First-principles data

Crystal	Symmetry	System	Theory	Result
Pt<sub>2</sub>NiAl<sub>3</sub>	R3m, No. 160	-	vdW-DF-cx	DOS near E<sub>F</sub> (about ±0.4 eV) 0.504 states/eV per atom
La3NiIn5	P31m	-	DFT-HSE06	DOS near E<sub>F</sub> (about ±0.4 eV) 0.375 states/eV per atom
ThCr2Si2-type SrCo<sub>2</sub>Si<sub>2</sub>	-	neutral Si<sub>Co</sub> defect, supercell of 25 atoms	DFT-HSE06	DOS near E<sub>F</sub> (about ±0.4 eV) 0.308 states/eV per atom
Ca2Pd4Ga3Sb	P-4m2	neutral Ca vacancy, 30-atom cell	DFT-r2SCAN	DOS near E<sub>F</sub> (about ±0.4 eV) 0.421 states/eV per atom
HfPd2Te6	P-3m1	Mo substituting for Pd, 1 in 8	r2SCAN+D3(BJ)	DOS near E<sub>F</sub> (about ±0.4 eV) 0.431 states/eV per atom
copper aluminum diselenide	R3m, No. 160	Zn<sub>Al</sub> defect, on 1 of 7 sublattice sites	DFT-PBEsol	DOS near E<sub>F</sub> (about ±0.4 eV) 0.156 states/eV per atom
TiAl<sub>2</sub>	Pmmn, No. 59	-	DFT-r2SCAN	DOS near E<sub>F</sub> (about ±0.4 eV) 0.655 states/eV per atom
Sc<sub>4</sub>IrAl<sub>3</sub>	Pmmm, No. 47	neutral V<sub>Al</sub> defect (next to 6 Al and 8 Sc), supercell of 32 atoms	DFT-PBEsol	DOS near E<sub>F</sub> (about ±0.4 eV) 0.507 states/eV per atom
ZrNiBi	Pmma	-	rev-vdW-DF2	DOS near E<sub>F</sub> (about ±0.4 eV) 0.703 states/eV per atom
HfZr<sub>2</sub>B<sub>6</sub>	P-31m, No. 162	neutral V<sub>Zr</sub> defect, supercell of 27 atoms	DFT-HSE06	DOS near E<sub>F</sub> (about ±0.4 eV) 0.150 states/eV per atom
K3Ta2PbO9	P-3m1	neutral Pb-on-Ta antisite, 30-atom cell	r2SCAN+rVV10	DOS near E<sub>F</sub> (about ±0.4 eV) 0.589 states/eV per atom
hexagonal Mn<sub>3</sub>Sn	P6<sub>3</sub>/mmc, No. 194	Au<sub>Sn</sub> defect, on 1 of 6 sublattice sites	DFT-PBEsol	DOS near E<sub>F</sub> (about ±0.4 eV) 1.306 states/eV per atom; spin polarisation in the vicinity of the Fermi level 46.00 %; total magnetic moment per cell 23.42 μ_B; highest spin moment of any atom 1.595 μ_B
LaPd<sub>2</sub>O<sub>4</sub>	I4<sub>1</sub>/a, No. 88	-	DFT-r2SCAN	DOS near E<sub>F</sub> (about ±0.4 eV) 0.539 states/eV per atom
LaPtSi<sub>2</sub>	Cmcm, No. 63	-	DFT-PBEsol	DOS near E<sub>F</sub> (about ±0.4 eV) 0.369 states/eV per atom
HfSnS<sub>2</sub>Te<sub>2</sub>	P3m1, No. 156	Bi<sub>Te</sub> defect (site 4 of 4), on 1 of 12 sublattice sites	HSE06+D3(BJ)	DOS near E<sub>F</sub> (about ±0.4 eV) 0.242 states/eV per atom
Pt<sub>3</sub>AgCu<sub>2</sub>Al<sub>2</sub>	Pmmm, No. 47	neutral Cu<sub>Al</sub> defect, supercell of 32 atoms	DFT-HSE06	DOS near E<sub>F</sub> (about ±0.4 eV) 0.196 states/eV per atom